Calculated properties

Calculations on O6TeW [P3] with HSEsol yield a calculated VBM–CBM gap of 3.46 eV.
With rigid-ion Morse (force field), we obtain for alpha-Fe2O3 [R-3c] (sheared by +2.25% between the [11-20] and [0001] axes) an energy difference ΔE with respect to the unstrained lattice of 1.822 meV per atom and a τ of 2.726 GPa.
With DFT (r2SCAN), we obtain for B2N4PSc3 [I-4m2] (lattice parameters set to B2Al3N4P values) an average nearest-neighbor distance ⟨d_NN⟩ of 1.810 Å and an average Sc-site bond length (4 nearest neighbors) of 1.942 Å.
With hybrid DFT (HSE06), we obtain for CdO3Sr2 [C2/c] an E − E(Immm ordering) of 0.506 meV per atom.
Calculations on HfPtSe6Sn [P3m1] with HSE12s yield a calculated VBM–CBM gap of 0.60 eV.
Calculations on La5Sb6Sc [C2/m] with hybrid DFT (HSE06) (remark: doubtful: it includes the strain energy of another functional's geometry) yield an E_form of -1.42 eV/atom.
With DFT (PBEsol), we obtain for Cr7Ir [P4/mmm] (remark: doubtful) a magnetization M of 0.16 μB per atom.
With DFT (r2SCAN), we obtain for Ba2BiO6Os [R-3] a lattice constant a of 6.053 Å, a cell length c of 14.61 Å, a theoretical density of 8.274 g/cc and an average nearest-neighbor distance ⟨d_NN⟩ of 2.171 Å.
Calculations on B20 CrGe [P2_13] (-1.5% uniaxial deformation along [111]) with DFT (r2SCAN) (remark: doubtful) yield an atomic volume of 13.8 Å³ per atom.
With DFT (PBEsol), we obtain for Pd5AuIn4 [P4/mmm] (+3% biaxial strain in the (100) plane) an atomic volume of 17.0 Å³ per atom.
Calculations on Mo4Ru5Al [P4/mmm] with DFT (r2SCAN) yield a D(E) averaged from about 0.2 eV below to about 0.2 eV above E_F of 0.921 states/eV per atom.
With DFT (r2SCAN), we obtain for Co4IrNi2 [R3m] (-2% isotropic strain within the (0001) plane) a D(E) averaged from about 0.2 eV below to about 0.2 eV above E_F of 0.896 states/eV per atom, a spin polarization ratio near the Fermi energy of -56.38 %, a highest spin moment of any atom of 1.923 μ_B, an energy difference ΔE with respect to the unstrained lattice of 16.41 meV per atom and a mean in-plane stress σ_∥ (positive = tensile) of -11.60 GPa.
With DFT (LDA), we obtain for Nb12O29 [C2/m] (-1.6% isotropic strain within the (100) plane) a calculated VBM–CBM gap of 0.00 eV.
Calculations on C2HgN2O2 [C2/m] with rev-vdW-DF2 yield a m_h* (harmonic average over directions) of 1.687 m_0.
Calculations on AlW [I4_1/amd] with BEEF-vdW yield a calculated VBM–CBM gap of 0.00 eV.
With PET-OMat-S (machine-learned potential), we obtain for Mn7Ga2O6 [C2/m] an atomic volume of 14.9 Å³ per atom.